Simulation summary

At the HSEsol level, Ca1 Ga1 Mg1 Sr1 (F-43m) shows a volume of 28.8 Å³ per atom.

According to DFT (PBEsol), B1 O6 Ru1 Sr2 (Fm-3m) (remark: not the ground state; doubtful) has a lowest optical phonon at the zone centre (negative if imaginary) of -558.1 cm⁻¹.